When an In substitutional on Au (next to 10 Au and 2 Sn) in SnAu5 (R32) (1 out of 20) is calculated with r2SCAN+SOC (remark: doubtful: it includes the strain energy of another functional's geometry), the substitution energy E_sub is -0.4 eV.

We ran BEEF-vdW on Al substituting for In (site 1 of 3) in In3Ga2P5 (Cm) (1 in 9) and found that its substitution energy E_sub is -0.9 eV.

We ran GGA-PBEsol on a Fe substitutional on Rh in Co2RhNb (P4/mmm) (1 out of 8) and found that its substitution energy E_sub is 0.7 eV.

We ran HSE06 on a S substitutional on O (3-fold site) in fergusonite NbLuO4 (C2/c) (1 out of 16) and found that its substitution energy E_sub is 4.3 eV.

When a Te substitutional on Se in Cu2PSe4 (I-42m) (1 out of 20) is calculated with r²SCAN, the substitution energy E_sub is 0.4 eV.

When a Li substitutional on Pb (site 2 of 2) in CdPb3Te4 (Cmmm) (1 out of 12) is calculated with GGA-PBEsol, the substitution energy E_sub is -0.3 eV.

We ran GGA-PBEsol on a Zr substitutional on Pb in B1 PbSe (1 out of 16) (remark: doubtful) and found that its substitution energy E_sub is -0.9 eV.

We ran MACE-MPA-0 (machine-learned potential) on a Cu substitutional on Hg (next to 2 Se and 2 Te) in ordered Mg0.25Hg0.75Se0.5Te0.5 (Pmm2) (1 out of 12) and found that its substitution energy E_sub is 0.1 eV.

We ran PET-OMat-S (machine-learned potential) on a P substitutional on S (site 1 of 4) in ordered Hf0.6Zr0.4S1.6Te0.4 (P-3m1) (1 out of 32) (remark: doubtful: it includes the strain energy of another functional's geometry) and found that its substitution energy E_sub is 1.7 eV.

We ran rVV10 on a Ge substitutional on As in ordered In0.8Al0.2P0.6As0.4 (Cm) (1 out of 6) (remark: doubtful: it includes the strain energy of another functional's geometry) and found that its substitution energy E_sub is 1.3 eV.

We ran PET-OMAD-S (machine-learned potential) on an Al substitutional on Ga (next to 8 Ta) in Ga5Ta6 (P6_3/mmc) (1 out of 20) and found that its substitution energy E_sub is 0.2 eV.

We ran HSE06 on Si substituting for C (next to 3 Nb and 2 Ta) in TaNbC2 (P-6m2) (1 in 16) (remark: doubtful: it includes the strain energy of another functional's geometry) and found that its substitution energy E_sub is 3.3 eV.

We ran LDA on Pb substituting for In (site 2 of 2) in In3AlAs2Sb2 (Amm2) (1 in 12) (remark: doubtful: it includes the strain energy of another functional's geometry) and found that its substitution energy E_sub is 1.0 eV.

We ran MACE-MPA-0 (machine-learned potential) on Br substituting for Se (site 4 of 4) in MgCd2SSe2 (Cm) (1 in 12) and found that its substitution energy E_sub is 0.0 eV.

When a Mg substitutional on Ca in In9LaCa2 (P4/mmm) (1 out of 4) is calculated with r²SCAN, the substitution energy E_sub is 1.5 eV.

When Cl substituting for P in Nb4InC2P (P-6m2) (1 in 4) is calculated with r2SCAN+D3(BJ), the substitution energy E_sub is 1.3 eV.

We ran r2SCAN+rVV10 on V substituting for Mn in L12 MnNi3 (Pm-3m) (1 in 8) (remark: doubtful: it includes the strain energy of another functional's geometry) and found that its substitution energy E_sub is 0.0 eV.

When a Sr substitutional on Ca (11-fold site) in AuCa2Ge2 (C2/m) (1 out of 12) is calculated with HSE06, the substitution energy E_sub is 0.2 eV.

When an I substitutional on S (site 1 of 3) in MoSTe (P3m1) (1 out of 12) is calculated with r2SCAN+D3(BJ)-ATM+SOC, the substitution energy E_sub is 1.6 eV.

When a vanadium substitutional on Ta (site 2 of 2) in TiTa4C5 (R-3m) (1 out of 16) is calculated with N12 (remark: doubtful: it includes the strain energy of another functional's geometry), the substitution energy E_sub is 0.6 eV.

We ran r2SCAN-L on an Y substitutional on vanadium in rutile VO2 (P4_2/mnm) (1 out of 8) (remark: doubtful: it includes the strain energy of another functional's geometry) and found that its substitution energy E_sub is -1.7 eV.

We ran r2SCAN+SOC on a B substitutional on N (site 4 of 4) in WNb5C2N4 (P3m1) (1 out of 16) and found that its substitution energy E_sub is 3.6 eV.

We ran r²SCAN on a Cd substitutional on Ti in C15 Co2Ti (1 out of 8) and found that its substitution energy E_sub is 1.6 eV.

When a Ge substitutional on P in CrLaP2O8 (P-3) (1 out of 6) is calculated with r²SCAN, the substitution energy E_sub is 4.8 eV.

When a Zn substitutional on Ag (site 2 of 4) in VAgO3 (P1) (1 out of 8) is calculated with HSE06 (remark: doubtful: it includes the strain energy of another functional's geometry), the substitution energy E_sub is -1.4 eV.

When a Ge substitutional on Al in Al2Ni3Sr (P6/mmm) (1 out of 12) is calculated with r²SCAN, the substitution energy E_sub is -0.1 eV.

When a Mn substitutional on Mo in PdMoTi2 (P4/mmm) (1 out of 8) is calculated with SevenNet-l3i5 (machine-learned potential), the substitution energy E_sub is 0.2 eV.

We ran PET-OMat-S (machine-learned potential) on an Y substitutional on In in zinc-blende InN (1 out of 16) and found that its substitution energy E_sub is -3.0 eV.

We ran AM05 on Cd substituting for In (site 2 of 2) in Mg12PtIn3 (P4/mmm) (1 in 6) (remark: doubtful: it includes the strain energy of another functional's geometry) and found that its substitution energy E_sub is 0.1 eV.

When a Sb substitutional on Sn (site 4 of 4) in Sn3InAu2 (P-6m2) (1 out of 18) is calculated with rMS-RPBEl (remark: doubtful: it includes the strain energy of another functional's geometry), the substitution energy E_sub is 0.2 eV.

We ran SevenNet-l3i5 (machine-learned potential) on a P substitutional on S (site 2 of 6) in ordered HfS1.2Te0.8 (P3m1) (1 out of 18) (remark: doubtful: it includes the strain energy of another functional's geometry) and found that its substitution energy E_sub is 2.0 eV.

We ran r2SCAN+rVV10 on a Ni substitutional on Rh in RhScLiSb (F-43m) (1 out of 8) and found that its substitution energy E_sub is 1.9 eV.